- Na$_{2}$HfGeO$_{5}$ in P2$_{1}$/c, no spin: r2SCAN density 5.33 g/cm^3, E$_{coh}$ 5.52 eV atom⁻¹